Simulation summary

Compound, System, Theory, Remark, ¹⁷O NMR quadrupolar coupling parameter C_Q [MHz]
non-crystalline InGaZnO4 formed by cooling at 270 kelvin per picosecond, "O atom (bonded to 2 Ga and 2 Zn; 3.95 Å from the defect) at interstitial H (charge -1; as a hydroxyl; nearest metals Ga at 2.2 Å, Ga at 2.3 Å, Ga at 2.6 Å, Zn at 2.7 Å and Ga at 2.8 Å)", HSE06 on r2SCAN geometries, "such values missed their lab check; a learned potential made the glass; metals trap two of the electrons, and in HSE06 such forms are almost never as stable as charge +1; includes a lasting rearrangement of the glass", 2.71